formula & space group & case & theory & remark & result \\
\hline
Ta5N6 & P63/mcm, no. 193 & point defect O_i, lowest-energy site, O referenced to H2O with H2 as by-product & r2SCAN+rVV10 on rescaled r2SCAN geometries & not checked against measurements; the real crystal is probably full of vacancies, unlike this ideal one & dissolution energy neglecting zero-point vibrations 3.08 eV; ZPE-corrected solution energy (ZPE from r2SCAN) 2.88 eV \\
an extra Bi atom in amorphous Mo2C & - & relaxed from the largest voids, mean over sites & PBEsol on r2SCAN geometries & not checked against measurements; a learned potential made the glass & solution energy with bulk bismuth as the reference state 3.06 eV \\
TaC & Fm-3m & Fe on Ta's site, rich limits set by the pure elements or spontaneous vacancies, ignoring other compounds & optB86b-vdW on r2SCAN geometries & not checked against measurements & solution energy of Fe under Ta-rich conditions, relative to bulk Fe 2.20 eV; solution energy of Fe under C-rich conditions, relative to bulk Fe 1.60 eV \\
Ni3Si & Pm-3m, no. 221 & point defect Zn_Si & DFT-r2SCAN & not checked against measurements & Zn impurity formation energy, referenced to bulk Zn and bulk Si 1.27 eV \\